DFT results

Task: estimate the r²SCAN+rVV10 result for an F atom (bonded to Ti of the surface) of reacted NF3 (split into F2HN (with H from the slab, with no bond to the surface) and F (on Ti)) on (111)-oriented TiN with one NH on every N site of the next growth layer (areal coverage of 1.08 per square nanometer) (remark: an idealized termination; other products may be lower).
Answer: r(F_ads–Ti_surf) 1.79 Å and z − z(top heavy atom of the adsorbate-free surface) 2.4 Å